Simulation summary

r2SCAN meta-GGA gives an O atom (bonded to 1 In and 3 Zn; 3.27 Å from the defect) at an O vacancy holding one H (charge +1; as H on metal; the missing O was bonded to 1 In and 2 Zn; nearest metals Zn at 1.9 Å, In at 2.1 Å, Zn at 2.4 Å, Zn at 3.0 Å and Zn at 3.0 Å) in amorphous InGaZnO_x (In/Ga/Zn molar ratio 1/3/6) (remark: not checked against measurements; a learned potential made the glass; without the cell's charged background, about 0.2 eV higher per unit of positive charge; with the core hole its sign may differ) an O 1s XPS binding energy shift (initial-state approximation) referenced to the mean of all O sites in the defect-free film of 0.33 eV and an initial-state ΔBE(O 1s) vs. the same atom without the defect of 0.14 eV.
HSE06 hybrid DFT predicts that Sn at the Ga position paired with an O-site vacancy in monoclinic gallium sesquioxide (ground-state structure at each charge state q) (remark: not checked against measurements) has a lowest principal value of the defect elastic dipole, q = +1, Fermi energy at the valence-band maximum (expansion positive) of 0.2 eV, a median eigenvalue of Pij for q = +1 and EF = Ev (positive = lattice expansion) of 1.4 eV and an elastic dipole tensor, max. principal value (q = +1, EF at VBM, > 0 for expansion) of 6.0 eV.
r2SCAN meta-GGA predicts that N at the coincidence interface between Cu(111) and N-terminated TiN(111) (Γ = 1/0.66 atoms/nm², 4:3 interface supercell, twisted by 30°, TiN lattice strained -2.4% and -2.4%) (remark: this method missed its lab check; an idealized interface, with no sites tried inside the TiN) has a Rice-Wang change in work of separation per solute atom, solute on the TiN fracture surface (negative if embrittling) of -1.38 eV and a shift in the work of separation per unit interface area due to segregation, for cleavage leaving the solute on TiN of -0.33 J/m2.
HSE06 (partly with r2SCAN force constants) + T-matrix and Boltzmann transport gives an As interstitial defect in diamond (carbon) (defect charge +2, spin moment 1 μB, phonon-electron scattering not included) (remark: the same calculation in r2SCAN missed its lab check on dopants that give free carriers; leaves out scattering by the defect's spin or reorientation; from a small supercell, whose images affect the defect strongly) a defect concentration giving ΔκL/κL,0 = −10% at room temperature of 6.9e+17 cm^-3 and a defect concentration giving ΔκL/κL,0 = −50% at room temperature of 1e+19 cm^-3.
PBE0-D3(BJ) on r2SCAN+rVV10 geometries gives one N2 molecule in a-Si:H supercell of composition H12Si108 (hydrogen atomic fraction 10%) (most favorable site in one cell, center to nearest glass atom 2.35 Å before insertion, shortest contact after insertion 2.35 Å for N–H) (remark: not checked against measurements; a learned potential made the glass; for the intact gas, which may also react with the glass) a dissolution energy (referenced to the free gas, negative if favorable) of 0.00 eV.
optB88-vdW//rev-vdW-DF2 predicts that *SiBrCl2 → *SiCl2 + *Br on Mo3Si(110) (Si-terminated) (remark: not checked against measurements) has a reaction energy at infinite separation of the adsorbed species of 0.07 eV.
scalar-relativistic r2SCAN gives an isolated neutral K–Rb atom pair (most stable electronic state found, E = 0 for the dissociated atoms) (remark: not checked against measurements) an interaction potential at an internuclear distance of 2 Å of 5.616 eV, an interaction potential at an internuclear distance of 2.2 Å of 3.058 eV, an interaction potential at an internuclear distance of 2.4 Å of 1.710 eV, an interaction potential at an internuclear distance of 2.6 Å of 0.967 eV, an interaction potential at an internuclear distance of 2.8 Å of 0.521 eV and an interaction potential at an internuclear distance of 3 Å of 0.226 eV.
LAK + Landauer transport gives P substituting for Al at the Σ3 (111)[1-10] symmetric tilt grain boundary in CsCl-type NiAl (3.52 solute atoms per nm²) (remark: the same calculation in r2SCAN missed its lab check on pure metals' clean boundaries; may not be converged) a solute contribution to the specific grain boundary resistance of 0.215 fΩ m², a resistance-area product of 0.933 fΩ m², an electron reflection coefficient R (mean) of 50.2 % and a Landauer–Büttiker conductance per unit area of 0.5380 ×10¹⁵ S/m².
r2SCAN + transition-state theory gives H_i in a-In-Ga-O (In:Ga = 2:1) (sample #1, 180 atoms) (remark: a learned potential made the glass; the activation energy is too high, to judge by measurements) an effective activation energy of defect diffusion, charge state +1, 100 to 400 °C of 1.35 eV and a log10 of the Arrhenius prefactor of the diffusivity in cm²/s for charge +1 between 100 and 400 °C of -1.2.
HSE06-D3//r2SCAN+rVV10 gives Sn(NMe2)4 adsorbed on bare Si0.5Ge0.5(100), with buckled dimers (p(2×2)) (coverage 0.82 per nm², reacted: split into SnC6H18N3 (on Ge and Si) and C2H6N (on Si), 1 Sn-N bond opened) (remark: the same calculation in r2SCAN+rVV10 missed its lab check; one random arrangement of the alloy; other products may be lower) a reactive adsorption energy from the gas (negative if exothermic) of -5.34 eV.
HSE06 hybrid DFT predicts that a C atom (bonded to 3 Si at 1.78 to 1.79 Å; 2.1 Å from the defect's centre; 3.1 Å into the 4H-SiC from the interface at the C face (000-1) of 4H-SiC) at a Si vacancy (charge -3; spin moment 1 μB; 3.9 Å into the 4H-SiC from the interface at the C face (000-1) of 4H-SiC) in a stack of atomistic model 4 of SiO2 on the basal planes of 4H-SiC (remark: one small model of the interface) has an IAO-derived net atomic charge q(C) in the ground state of -1.18 e.
ωB97X-D3(BJ) predicts that the vapor-phase conversion of Pt(CH2CHCH2)2 and Al(CH3)3 into Pt(CH2CHCH2)(CH3) and Al(CH2CHCH2)(CH3)2 by exchange of ligands has a Pt–C interatomic distance for the bond that reacts in the first reactant of 2.11 Å, a Mayer bond order of the reacting Pt-C bond in the first reactant of 1.77, a Hirshfeld atomic charge on platinum in reactant 1 of 0.27 e, an Al–C interatomic distance for the bond undergoing reaction in the second reactant of 1.96 Å, a MBO(Al–C) for the reacting bond in the second reactant of 1.05 and a charge on the aluminum centre in the second reactant by Hirshfeld partitioning of 0.59 e.